DFT results

bcc Fe (Im-3m), (001) surface, 9.9 Å film
functional: DFT (PBE)
workfunction: 3.9 eV
expt.: work function 4.68 eV (bcc, single crystal, (001) face)

(100)-oriented orthorhombic PtNiSi₂ surface (Pmn2₁), film 7.0 angstroms in thickness
functional: DFT (PBE)
workfunction: 4.8 eV

hafnium nitride iodide (HfNI), neutral nitrogen vacancy (V_N) in a sheet, 24-atom simulation cell, biaxially strained in-plane by -2%
functional: DFT (PBEsol)
remark: doubtful
workfunction: 3.9 eV

SnSi2CGe2 (P3m1), (11-20) surface, 7.6 Å film
functional: DFT (PBEsol)
workfunction: 4.6 eV

Sr2AuC (Cmcm), (001) surface, 5.0 Å film
functional: DFT (PBE)
workfunction: 2.4 eV

FeNiB2, (010) film, about 9 Å thick (on the ordered crystal's own axes)
functional: DFT (PBEsol)
workfunction: 5.3 eV

(010)-oriented orthorhombic NbMo surface (Cmmm), film 6.9 angstroms in thickness
functional: r2SCAN meta-GGA
workfunction: 4.7 eV

Ta2PdS6 (C2/m), sheet, 2 layers
functional: DFT (PBE)
workfunction: 5.4 eV

(010)-oriented E-phase TiNiSi surface, film 3.6 angstroms in thickness
functional: DFT (PBE)
workfunction: 4.2 eV

(110)-oriented tetragonal SrPd₂BiP surface (I4mm), film 8.9 angstroms in thickness
functional: r2SCAN+rVV10
remark: doubtful: the cells may differ in a second way, such as a distortion that only some of them made, so their differences needn't come from the stated change
workfunction: 3.7 eV

(100)-oriented orthorhombic TiGaSb surface (Fdd2), film 5.3 angstroms in thickness
functional: DFT-LDA
workfunction: 4.5 eV

(10-10)-oriented trigonal TiMoN₂ surface (P-3m1), film 7.4 angstroms in thickness
functional: DFT (PBE)
workfunction: 4.3 eV

(111)-oriented L12 MnNi₃ surface (Pm-3m), film 6.1 angstroms in thickness
functional: DFT (PBEsol)
workfunction: 4.9 eV

ZrTaC2 (P4/mmm), (110) surface, 6.8 Å film
functional: r2SCAN meta-GGA
workfunction: 3.2 eV

(100)-oriented tetragonal BaFe₂PAs surface (I4mm), film 7.7 angstroms in thickness
functional: DFT-LDA
remark: doubtful
workfunction: 4.0 eV

Al (Fm-3m), (111) surface, 14.0 Å film
functional: WC
workfunction: 4.1 eV
expt.: work function 4.24 eV (fcc, single crystal, (111) face)